When C-site Cl next to a C antisite on the Si site (Cl(C)–C(Si)) in 4H-carborundum (P6_3mc) (4H polytype, charge 0, spin 1/2, on the hexagonal site of C and the quasi-cubic site of Si, about Cs symmetry, nucleus: Cl with 3 Si at 2.18 to 2.51 Å, part of the defect, 2.51 Å from the atom with the most spin) is calculated with HSE06 (remark: the isotropic part lacks core polarization; in a test radical the isotropic part was over 25% off the all-electron value), the smallest-magnitude principal value of the ³⁵Cl hyperfine tensor is 32.2 MHz, the ³⁵Cl A-tensor eigenvalue with the middle absolute value is 32.2 MHz and the ³⁵Cl principal hyperfine coupling constant of largest magnitude is 40.2 MHz. We ran HSE06 on Al-site Ge next to O-site Cl (Ge(Al)–Cl(O)) in α-aluminum(III) oxide (charge -1, spin 1/2, about C1 symmetry, nucleus: Cl with 3 Al at 2.12 to 2.22 Å and 1 Ge at 2.65 Å, part of the defect, 2.65 Å from the atom with the most spin) (remark: the isotropic part lacks core polarization; in a test radical the isotropic part was over 25% off the all-electron value) and found that its smallest-magnitude principal value of the ³⁵Cl hyperfine tensor is 31.6 MHz, its ³⁵Cl A-tensor eigenvalue with the middle absolute value is 32.1 MHz and its ³⁵Cl principal hyperfine coupling constant of largest magnitude is 44.9 MHz.